{"compound": "TiTaNbIr", "space_group": "No. 216", "method": "GGA-PBEsol", "bulk modulus [GPa]": 228}
{"compound": "Au3In4", "space_group": "Cmmm", "method": "GGA-PBEsol", "lowest optical phonon at the zone centre (negative if imaginary) [cm⁻¹]": 30.69}
{"compound": "Lu2ZrIn", "space_group": "No. 123", "method": "GGA-PBEsol", "volume [Å³/atom]": 24.4}
{"compound": "CaLaRh2", "space_group": "No. 123", "method": "r²SCAN", "calculated band gap [eV]": 0.00}
{"compound": "ordered Mg0.5Zn0.5S", "space_group": "No. 156", "method": "PBEsol+U", "calculated band gap [eV]": 2.66}
{"compound": "Ti2CuIn", "space_group": "No. 123", "method": "HSE12s", "volume [Å³/atom]": 16.9}
{"compound": "InSb3Se4Te2", "space_group": "No. 160", "method": "r2SCAN+rVV10", "formation energy [eV/atom]": -0.28}
{"compound": "Ga3BP4", "space_group": "No. 160", "system": "[0001] axis strained uniaxially by -2%", "method": "r²SCAN", "remark": "without LO-TO splitting", "highest zone-center phonon [cm-1]": 746}